{"formula": "gaseous NbF4(OtBu)", "xc": "PBE0-D3(BJ)", "dipole moment [D]": 5.04, "HOMO level [eV]": -9.68, "computed HOMO-LUMO energy gap [eV]": 7.36, "ZPE [kJ/mol]": 353.9, "absolute entropy at 298 K (standard state) [J/(mol K)]": 481, "wavenumber of the strongest IR-active mode in the harmonic approximation [cm^-1]": 1049}
{"formula": "gaseous Rh(CO)(CNMe)", "case": "name: carbonyl(methyl isocyanide)rhodium", "xc": "ωB97M-V without VV10//ωB97X-D3(BJ)", "dipole moment [D]": 6.49}
{"formula": "gaseous Ti(SiH3)I3", "xc": "ωB97X-D3(BJ)", "dipole moment [D]": 0.22}
{"formula": "gaseous Ru(C13H19)2 (C13H19 has SMILES C=C(C)[CH-]C1=CCC2CC1C2(C)C)", "case": "from the crystal with space group P21, 2 formula units per primitive cell, hypothetical packing copied from the Fe analogue", "xc": "rev-vdW-DF2", "dipole moment [D]": 0.55, "mean r(Ru–C) [Å]": 2.218}
{"formula": "isolated neutral Y–Bi diatomic system", "case": "positive sign corresponds to δ+ on Bi, lowest electronic state obtained", "xc": "scalar-relativistic r²SCAN", "dipole moment at R = 0.8 Å [D]": -4.14, "dipole moment at R = 0.9 Å [D]": -4.13, "dipole moment at R = 1 Å [D]": -4.44, "dipole moment at R = 1.1 Å [D]": -4.79, "dipole moment at R = 1.2 Å [D]": -4.96, "dipole moment at R = 1.3 Å [D]": -4.86}
{"formula": "gaseous PHMe", "case": "name: hydrido(methyl)phosphorus", "xc": "ωB97M-V without VV10//ωB97X-D3(BJ)", "dipole moment [D]": 1.25}
{"formula": "gaseous ScF", "case": "name: scandium monofluoride", "xc": "ωB97M-V without VV10//ωB97X-D3(BJ)", "remark": "spin-contaminated", "dipole moment [D]": 2.47}
{"formula": "gaseous Ti(N(CH3)2)3(HCOO)", "xc": "ωB97X-D3(BJ)", "dipole moment [D]": 1.25}